Simulation summary

## In2Al2BAs5 (11-20) (R3m, rhombohedral), 6.0 Å thin film
r2SCAN meta-GGA results
mean NN distance: 2.358 Å
slab thickness between the outermost nuclei: 4.986 Å
shortest interatomic distance: 1.733 Å

## Mo2Ru4CuAl (R-3m), (11-20) surface, 8.5 Å film
r2SCAN meta-GGA results
mean NN distance: 2.522 Å
slab thickness between the outermost nuclei: 6.811 Å
shortest interatomic distance: 2.478 Å

## ScRhGe (010) (Pnma, orthorhombic), 6.2 Å thin film
r2SCAN meta-GGA results
mean NN distance: 2.552 Å
slab thickness between the outermost nuclei: 4.339 Å
shortest interatomic distance: 2.458 Å

## HfTaSi (I4/mmm), (001) surface, 7.2 Å film
r2SCAN meta-GGA results
mean NN distance: 2.720 Å
slab thickness between the outermost nuclei: 4.716 Å
shortest interatomic distance: 2.704 Å

## TaWMo2 (110) (P4/mmm, tetragonal), 6.7 Å thin film
r2SCAN meta-GGA results
mean NN distance: 2.690 Å
slab thickness between the outermost nuclei: 4.480 Å
shortest interatomic distance: 2.641 Å

## SrLaGa2 (010) (P2_1/m, monoclinic), 10.8 Å thin film
r2SCAN meta-GGA results
mean NN distance: 2.913 Å
slab thickness between the outermost nuclei: 8.969 Å
shortest interatomic distance: 2.611 Å

## AuCd-type MoPt (110), 8.1 Å thin film
GGA-PBEsol results
mean NN distance: 2.625 Å
slab thickness between the outermost nuclei: 6.815 Å
shortest interatomic distance: 2.536 Å

## Ti3Mo (110) (Imma, orthorhombic), 9.0 Å thin film
GGA-PBEsol results
mean NN distance: 2.599 Å
slab thickness between the outermost nuclei: 6.724 Å
shortest interatomic distance: 2.574 Å

## MgCdSSe (Cm), (010) surface, 6.3 Å film
HSE06 hybrid DFT results
mean NN distance: 2.463 Å
slab thickness between the outermost nuclei: 4.633 Å
shortest interatomic distance: 2.364 Å

## SrW2O6 (010) (C2/m, monoclinic), 17.6 Å thin film
HSE06 hybrid DFT results
mean NN distance: 1.933 Å
slab thickness between the outermost nuclei: 17.05 Å
shortest interatomic distance: 1.760 Å

## AgBSe2, (110) film, about 8 Å thick (on the ordered crystal's own axes), with Te for the outermost Se
GGA-PBEsol results
mean NN distance: 2.180 Å
height difference Δz between the highest and lowest atoms: 7.832 Å
nearest-neighbour distance from a substitution site to the rest of the slab: 2.164 Å

## Zr2TiGeO8 (100) (Cmmm, orthorhombic), 9.9 Å thin film
HSE06 hybrid DFT results
mean NN distance: 1.898 Å
slab thickness between the outermost nuclei: 9.152 Å
shortest interatomic distance: 1.787 Å

## Ti3PN (Cmcm), (110) surface, 12.1 Å film
r2SCAN meta-GGA results
mean NN distance: 2.124 Å
slab thickness between the outermost nuclei: 11.13 Å
shortest interatomic distance: 1.978 Å

## Mn5Si (10-10) (P-62m, hexagonal), 11.0 Å thin film
GGA-PBEsol results
remark: doubtful
mean NN distance: 2.370 Å
slab thickness between the outermost nuclei: 9.907 Å
shortest interatomic distance: 2.275 Å

## orthorhombic antiperovskite Ba3SiO (001), 11.1 Å thin film
HSE06 hybrid DFT results
mean NN distance: 2.783 Å
slab thickness between the outermost nuclei: 10.26 Å
shortest interatomic distance: 2.499 Å

## PdAu2 (11-20) (R-3m, rhombohedral), 8.5 Å thin film
r2SCAN meta-GGA results
mean NN distance: 2.746 Å
slab thickness between the outermost nuclei: 7.041 Å
shortest interatomic distance: 2.678 Å